Computed values

Task: estimate the r2SCAN result for rhombohedral Al6As5P (R3, No. 146).
Answer: formation energy per atom -0.64 eV atom⁻¹

Task: estimate the OFR2 result for hexagonal Al3Ga2Lu3Ni (P-62m, No. 189) (remark: doubtful: it includes the strain energy of another functional's geometry).
Answer: formation energy per atom -0.71 eV atom⁻¹

Q: What does rev-vdW-DF2 give for orthorhombic AsB4NP2 (Pmm2, No. 25)?
A: The formation energy per atom is 0.20 eV atom⁻¹.

Q: What does SevenNet-0 (machine-learned potential) give for Y6ScInN8 (C2/m)?
A: The formation energy per atom is -1.50 eV atom⁻¹.

Task: estimate the MACE-MPA-0 (machine-learned potential) result for Co4AuSn5 (P4/mmm).
Answer: formation energy per atom 0.12 eV atom⁻¹

Q: What does SevenNet-l3i5 (machine-learned potential) give for triclinic As2Ni4P2PdRh3 (P1, No. 1)?
A: The formation energy per atom is -0.53 eV atom⁻¹.

Q: What does r2SCAN give for monoclinic AsHfO6Sr2 (P2_1/c, No. 14)?
A: The formation energy per atom is -2.84 eV atom⁻¹.

Q: What does r²SCAN+rVV10 give for trigonal Al2Mn3PdZr2 (P3m1, No. 156)?
A: The formation energy per atom is -0.33 eV atom⁻¹.

Task: estimate the PET-OMat-S (machine-learned potential) result for GdAlH6 (R-3m).
Answer: formation energy per atom -0.32 eV atom⁻¹

Q: What does PBEsol give for tetragonal BaFGaO4Pb2 (I4/mcm, No. 140)?
A: The formation energy per atom is -1.95 eV atom⁻¹.

Q: What does SevenNet-0 (machine-learned potential) give for RuPt4Ni3Si4 (Pm)?
A: The formation energy per atom is -0.64 eV atom⁻¹.

Task: estimate the PBEsol result for hexagonal BaIn2 (P6/mmm, No. 191).
Answer: formation energy per atom -0.45 eV atom⁻¹

Q: What does r2SCAN give for orthorhombic Cd2HgSe4Zn (Imm2, No. 44)?
A: The formation energy per atom is -0.63 eV atom⁻¹.

Task: estimate the HSE06 result for tetragonal Ir3Mn4Ni (I4/mmm, No. 139) (remark: doubtful: it includes the strain energy of another functional's geometry).
Answer: formation energy per atom -0.34 eV atom⁻¹

Q: What does LDA give for ZnAt2 (I-42d) (remark: doubtful: it relaxed to a cell whose proportions differ from the given one's by over 8%)?
A: The formation energy per atom is -0.57 eV atom⁻¹.

Task: estimate the HSE06 result for cubic Ca2NbO6Sc (Fm-3m, No. 225).
Answer: formation energy per atom -3.17 eV atom⁻¹

Task: estimate the MACE-MPA-0 (machine-learned potential) result for cubic O6Sr2TiZr (Fm-3m, No. 225).
Answer: formation energy per atom -3.32 eV atom⁻¹

Task: estimate the PBEsol result for TiWCSi (R3m).
Answer: formation energy per atom -0.41 eV atom⁻¹

Task: estimate the PET-OMat-S (machine-learned potential) result for BeHgCuS3 (Imm2).
Answer: formation energy per atom -0.38 eV atom⁻¹

Task: estimate the rev-vdW-DF2 result for monoclinic Si4TiWZr2 (Pm, No. 6) (remark: doubtful: it includes the strain energy of another functional's geometry).
Answer: formation energy per atom -0.60 eV atom⁻¹

Task: estimate the PBEsol result for trigonal GaNb6Pd (P-3, No. 147).
Answer: formation energy per atom -0.22 eV atom⁻¹

Task: estimate the HSE06 result for monoclinic BeCd5S3Te3 (Cm, No. 8).
Answer: formation energy per atom -0.64 eV atom⁻¹

Task: estimate the GAM result for cubic Al2NiRh (Fm-3m, No. 225).
Answer: formation energy per atom -0.81 eV atom⁻¹

Q: What does rev-vdW-DF2 give for monoclinic ClH3LiN (P2_1, No. 4)?
A: The formation energy per atom is -0.91 eV atom⁻¹.
When ClH3LiN (phase not stated) is measured, the formation enthalpy is -121.1 kcal/mol (single crystal).